Calculations on CrMn₂Si₆ in C222, orthorhombic with HSE yield a theoretical smallest direct band-gap energy Eg,dir of 0.33 eV. With HSE, we obtain for RbAgZnSe₂ in Cmme, orthorhombic a theoretical smallest direct band-gap energy Eg,dir of 2.50 eV and a theoretical energy gap including spin-orbit interaction of 2.50 eV. With HSE, we obtain for Mg₃MoH₆ in R-3, rhombohedral a theoretical smallest direct band-gap energy Eg,dir of 1.92 eV and a theoretical energy gap including spin-orbit interaction of 1.77 eV. Calculations on LuAc₂SbO₇ in Imma, orthorhombic with r²SCAN yield a theoretical smallest direct band-gap energy Eg,dir of 2.99 eV and a theoretical energy gap including spin-orbit interaction of 2.76 eV. With HSE, we obtain for CuC₁₀N₃H₉Cl₂ in C2, monoclinic a theoretical smallest direct band-gap energy Eg,dir of 2.40 eV. Calculations on RaPa₂S₆ in P-31m, trigonal with HSE yield a theoretical smallest direct band-gap energy Eg,dir of 2.88 eV, a theoretical energy gap including spin-orbit interaction of 2.69 eV and a theoretical direct gap Eg,dir with spin-orbit coupling included of 2.74 eV. Calculations on SbSe₂ in Cm, monoclinic with HSE yield a theoretical smallest direct band-gap energy Eg,dir of 0.89 eV, a theoretical energy gap including spin-orbit interaction of 0.86 eV and a theoretical direct gap Eg,dir with spin-orbit coupling included of 0.86 eV. With HSE, we obtain for CaTi2IrO8 in Cmmm a theoretical smallest direct band-gap energy Eg,dir of 1.31 eV. Calculations on BaCe₂CuSe₅ in I4/mcm, tetragonal with r2SCAN+rVV10 yield a theoretical smallest direct band-gap energy Eg,dir of 0.17 eV. With HSE, we obtain for C6H6OS4 in Cc a theoretical smallest direct band-gap energy Eg,dir of 3.85 eV and a theoretical energy gap including spin-orbit interaction of 3.67 eV. With r2SCAN+rVV10, we obtain for Sc₂H₂BrCl₃ in P3m1, trigonal a theoretical smallest direct band-gap energy Eg,dir of 3.16 eV. Calculations on Zr₂ON₂ in P1, triclinic with HSE yield a theoretical smallest direct band-gap energy Eg,dir of 2.91 eV and a theoretical energy gap including spin-orbit interaction of 2.80 eV. With r2SCAN+rVV10, we obtain for SrSe2 in Pnma a theoretical smallest direct band-gap energy Eg,dir of 0.87 eV. With HSE, we obtain for Ca₂SnGeSe₄ in P2/m, monoclinic a theoretical smallest direct band-gap energy Eg,dir of 1.47 eV, a theoretical energy gap including spin-orbit interaction of 1.44 eV and a theoretical direct gap Eg,dir with spin-orbit coupling included of 1.44 eV. With HSE, we obtain for Sr2CaMgSe4 in P2/m a theoretical smallest direct band-gap energy Eg,dir of 3.06 eV, a theoretical energy gap including spin-orbit interaction of 2.91 eV and a theoretical direct gap Eg,dir with spin-orbit coupling included of 2.93 eV. Calculations on MnMo₂O₈ in P-1, triclinic with HSE yield a theoretical smallest direct band-gap energy Eg,dir of 3.38 eV.